Simulation summary

Within HSE06+D3(BJ), Cu2TeI6 [R-3] is found to have an enthalpy of formation of -0.47 eV per atom.
Zn3MgNi6W2 [I4mm] was studied in MS-B86bl, where its average volume per atom equals 12.4 Å³/atom.
Sn4Ag [Ccce] was studied in DFT-LDA, where its enthalpy of formation equals 0.01 eV per atom.
Within DFT (PBEsol), InAg8Au2Sb [C2/m] (under 10 GPa pressure) is found to have an average volume per atom of 16.5 Å³/atom.